DFT results

r²SCAN on HSE06 geometries run on orthorhombic HfO2 (hafnium oxide) (Pca21), Y_Hf-F_O associate, charge +1, spin 1/2, on the O site with 3 Hf at a mean 2.10 Å, about C1 symmetry, nucleus: O with 3 Hf at 2.04 to 2.28 Å, 2.39 Å from the atom with the most spin (remark: the electron may be partly the host's own; in a test radical the isotropic part was over 25% off the all-electron value) finished: isotropic ¹⁷O hyperfine constant A_iso = -44.4 MHz, A_dip(¹⁷O) (A∥ = A_iso + 2A_dip) = -43.4 MHz